Computed values

We ran ωB97M-V/SMD//B3LYP-D4 on the first transition state in the aqueous cleavage of the W-O bond of WO2(OH)-OWO2OH (a cluster model of WO3) by HF (4 further explicit waters, etchant at 1 mol/L, a path on which the metal first binds the new group; at this point: W-F forms and 2 H transfers) and found that its Wiberg bond index of the W–O bond to the leaving group is 0.78, its intrinsic atomic orbital partial charge on the central tungsten atom is 2.06 e, its leaving O atom charge (IAO) is -0.84 e and its W-F Wiberg bond order (forming bond) is 0.12.

We ran ωB97M-V/SMD//B3LYP-D4 on the second transition state in the aqueous cleavage of the W-O bond of WO2(OH)-OWO2OH (a cluster model of WO3) by H2PO4⁻ (3 further explicit waters, etchant at 1 mol/L, a path on which the metal first binds the new group; at this point: W-O forms) and found that its Wiberg bond index of the W–O bond to the leaving group is 0.91, its intrinsic atomic orbital partial charge on the central tungsten atom is 2.06 e, its leaving O atom charge (IAO) is -0.80 e and its W-O Wiberg bond order (forming bond) is 0.07.

We ran ωB97M-V/SMD//B3LYP-D4 on the first transition state in the aqueous cleavage of the W-O bond of WO2(OH)-OWO2OH (a cluster model of WO3) by oxalic acid (3 further explicit waters, etchant at 1 mol/L, a path on which the metal first binds the new group; at this point: W-O forms) and found that its Wiberg bond index of the W–O bond to the leaving group is 0.83, its intrinsic atomic orbital partial charge on the central tungsten atom is 2.12 e, its leaving O atom charge (IAO) is -0.80 e and its W-O Wiberg bond order (forming bond) is 0.05.